Q: What does optB88-vdW//rev-vdW-DF2 give for an adsorbed CH3C5H4 layer on iridium (100) (A = 1.19 nm²) (remark: not checked against measurements; a forced packing, past saturation)?
A: The mean formation energy per adsorbate (4.2 per nm², against CH4(g) and H2(g)) is 4.97 eV.

Task: estimate the r²SCAN+rVV10//rev-vdW-DF2 result for an adlayer of MoCp on Si-terminated Mo5Si3(110) (A = 1.68 nm²) (remark: not checked against measurements; may be too high, as it was run without spin).
Answer: mean formation energy per adsorbate (0.6 per nm², against Mo(s), CH4(g) and H2(g)) 4.75 eV, mean formation energy per adsorbate (1.2 per nm², against Mo(s), CH4(g) and H2(g)) 4.74 eV, mean formation energy per adsorbate (1.8 per nm², against Mo(s), CH4(g) and H2(g)) 4.81 eV, mean formation energy per adsorbate (2.4 per nm², against Mo(s), CH4(g) and H2(g)) 4.83 eV, mean formation energy per adsorbate (3.0 per nm², against Mo(s), CH4(g) and H2(g)) 4.96 eV and mean formation energy per adsorbate (3.6 per nm², against Mo(s), CH4(g) and H2(g)) 5.30 eV

Task: estimate the rev-vdW-DF2 result for an adlayer of atomic Zr on Al-terminated D023-ZrAl3(110) (A = 1.47 nm²) (remark: not checked against measurements; lies above a mixture of thinner and denser layers in rev-vdW-DF2).
Answer: mean formation energy per adsorbate (2.7 per nm², against Zr(s)) 0.39 eV, mean formation energy per adsorbate (4.1 per nm², against Zr(s)) 0.28 eV, mean formation energy per adsorbate (5.4 per nm², against Zr(s)) 0.25 eV, mean formation energy per adsorbate (6.8 per nm², against Zr(s)) 0.23 eV and mean formation energy per adsorbate (8.2 per nm², against Zr(s)) 0.15 eV

Task: estimate the RPBE//rev-vdW-DF2 result for an adlayer of OH on Al/Cu-terminated η2-CuAl(001) (axes b < c < a) (1.23 nm² cell) (remark: not checked against measurements).
Answer: mean formation energy per adsorbate (0.8 per nm², against H2O(g) and H2(g)) -1.07 eV

Task: estimate the RPBE//rev-vdW-DF2 result for an adsorbed layer of N(CH3)2 on Al-terminated NiAl(100) (A = 1.0 nm²) (remark: not checked against measurements).
Answer: mean formation energy per adsorbate (1.0 per nm², against CH4(g), NH3(g) and H2(g)) 1.44 eV, mean formation energy per adsorbate (2.0 per nm², against CH4(g), NH3(g) and H2(g)) 1.44 eV, mean formation energy per adsorbate (3.0 per nm², against CH4(g), NH3(g) and H2(g)) 1.59 eV, mean formation energy per adsorbate (4.0 per nm², against CH4(g), NH3(g) and H2(g)) 1.74 eV, mean formation energy per adsorbate (5.0 per nm², against CH4(g), NH3(g) and H2(g)) 1.95 eV and mean formation energy per adsorbate (6.0 per nm², against CH4(g), NH3(g) and H2(g)) 2.63 eV

Task: estimate the optB88-vdW//rev-vdW-DF2 result for adsorbed SiF on the Si/Ti-terminated (0001) surface of Ti5Si3 (A = 1.44 nm²) (remark: not checked against measurements; the program warned about an electronic state).
Answer: mean formation energy per adsorbate (0.7 per nm², against HF(g), SiH4(g) and H2(g)) -1.79 eV, mean formation energy per adsorbate (4.2 per nm², against HF(g), SiH4(g) and H2(g)) -1.93 eV, mean formation energy per adsorbate (5.6 per nm², against HF(g), SiH4(g) and H2(g)) -1.84 eV, mean formation energy per adsorbate (6.3 per nm², against HF(g), SiH4(g) and H2(g)) -1.79 eV and mean formation energy per adsorbate (8.3 per nm², against HF(g), SiH4(g) and H2(g)) -1.57 eV

Task: estimate the rev-vdW-DF2 result for an adlayer of RhCp on Rh(100) (1.82 nm² cell) (remark: not checked against measurements).
Answer: mean formation energy per adsorbate (5.5 per nm², against Rh(s), CH4(g) and H2(g)) 5.46 eV

Q: What does RPBE//rev-vdW-DF2 give for adsorbed CH3C on the Al/Ru-terminated (110) surface of RuAl (A = 1.01 nm²) (remark: not checked against measurements)?
A: The mean formation energy per adsorbate (1.0 per nm², against CH4(g) and H2(g)) is 1.61 eV, the mean formation energy per adsorbate (2.0 per nm², against CH4(g) and H2(g)) is 1.61 eV, the mean formation energy per adsorbate (3.9 per nm², against CH4(g) and H2(g)) is 1.71 eV, the mean formation energy per adsorbate (5.9 per nm², against CH4(g) and H2(g)) is 1.93 eV, the mean formation energy per adsorbate (6.9 per nm², against CH4(g) and H2(g)) is 2.03 eV and the mean formation energy per adsorbate (7.9 per nm², against CH4(g) and H2(g)) is 2.11 eV.

Task: estimate the rev-vdW-DF2 result for an adlayer of hfac on Al/Cu-terminated θ-CuAl2(101) (1.88 nm² cell, hfac: hexafluoroacetylacetonate) (remark: not checked against measurements).
Answer: mean formation energy per adsorbate (1.1 per nm², against H2O(g), CH4(g), HF(g) and H2(g)) 7.57 eV and mean formation energy per adsorbate (1.6 per nm², against H2O(g), CH4(g), HF(g) and H2(g)) 7.67 eV

Task: estimate the r²SCAN+rVV10//rev-vdW-DF2 result for an adlayer of dmap on Al-terminated Ni2Al3(10-11) (1.21 nm² cell, dmap: 1-dimethylamino-2-propoxide) (remark: not checked against measurements).
Answer: mean formation energy per adsorbate (0.8 per nm², against CH4(g), H2O(g), NH3(g) and H2(g)) 2.34 eV, mean formation energy per adsorbate (1.7 per nm², against CH4(g), H2O(g), NH3(g) and H2(g)) 2.44 eV, mean formation energy per adsorbate (2.5 per nm², against CH4(g), H2O(g), NH3(g) and H2(g)) 2.73 eV, mean formation energy per adsorbate (4.1 per nm², against CH4(g), H2O(g), NH3(g) and H2(g)) 3.36 eV and mean formation energy per adsorbate (5.0 per nm², against CH4(g), H2O(g), NH3(g) and H2(g)) 3.75 eV

Q: What does optB88-vdW//rev-vdW-DF2 give for acac/Pt(111) (1.29 nm² cell, acac: acetylacetonate) (remark: not checked against measurements)?
A: The mean formation energy per adsorbate (0.8 per nm², against CH4(g), H2O(g) and H2(g)) is 4.73 eV, the mean formation energy per adsorbate (1.6 per nm², against CH4(g), H2O(g) and H2(g)) is 4.70 eV, the mean formation energy per adsorbate (2.3 per nm², against CH4(g), H2O(g) and H2(g)) is 4.69 eV, the mean formation energy per adsorbate (3.1 per nm², against CH4(g), H2O(g) and H2(g)) is 4.90 eV and the mean formation energy per adsorbate (4.7 per nm², against CH4(g), H2O(g) and H2(g)) is 5.29 eV.

Task: estimate the RPBE//rev-vdW-DF2 result for an adlayer of atomic Ni on Ni/Si-terminated NiSi(010) (axes b < a < c) (A = 1.16 nm²) (remark: not checked against measurements; the surface itself rearranges; lies above a mixture of thinner and denser layers in rev-vdW-DF2; may be far too high, as forms that rebuild the surface were set aside).
Answer: mean formation energy per adsorbate (13.9 per nm², against Ni(s)) -0.12 eV